DFT results

ZnGa [Cmcm]
functional: r²SCAN
imaginary part of the interband dielectric function at 3 eV: 11
imaginary part of the interband dielectric function at 5 eV: 1.7

Ca1 Cd1 F6 Na2 [P2_1/c]
functional: r²SCAN
electron effective mass m*: 0.60 mₑ